Simulation summary

According to strained cells' levels (r2SCAN, without spin-orbit coupling), orthorhombic HgZnSe2 in Pna21 (temperature: 900, bands: hse06, carriers: electrons, doping: 19) has a conduction-band deformation potential of 5.2 eV.
Experiment gives TiC (Fm-3m) a formation enthalpy of -184.6 kJ/mol. At the r2SCAN level, rock-salt TiC shows a heat of formation of -0.98 eV/atom.